Computed values

crystal & theory & remark & Schottky barrier Φp [eV] \\
\hline
R-3m PtCoO2(0001) on R-3m Bi2GeTe4(0001) & r²SCAN+rVV10 with HSE06 band edges & this method failed a lab check: a barrier's change between two metals on one substrate & 0.694 \\
BaLa on amorphous HfSiO4 & r²SCAN with HSE06 band edges & a learned potential made the glass; doubtful & 5.22 \\
amorphous HfO₂ with a Cu metal gate & r²SCAN with HSE06 band edges & a learned potential made the glass; doubtful & 3.82 \\
I4/mmm In(101) on Pm-3m CsPbCl3(100) & r²SCAN+rVV10 with HSE06 band edges & this method failed a lab check: a barrier's change between two metals on one substrate & 0.959 \\
amorphous Al₂O₃ with a Sr₃Au metal gate & r²SCAN with HSE06 band edges & a learned potential made the glass; doubtful & 5.07 \\